1. ordered Cd₀.₂₅Zn₀.₇₅S (R3m), at p = 6 GPa: r²SCAN static dielectric constant κ 8
2. SrAl2O4 (Fd-3m): PBEsol static dielectric constant κ 11
3. La₂STeH₂ (P-3m1): r²SCAN static dielectric constant κ 15
4. Sr₂AsCl (R-3m), biaxial ε∥ = +2%, (0001) plane: LDA (remark: doubtful) static dielectric constant κ 15